DFT results

Within SCAN, GaInTe2 in I4/mcm, no. 140 (at 4 GPa, started as P4/ncc) (remark: doubtful: it includes the strain energy of another functional's geometry) is found to have an enthalpy relative to the I222 structure of -56.40 meV/atom.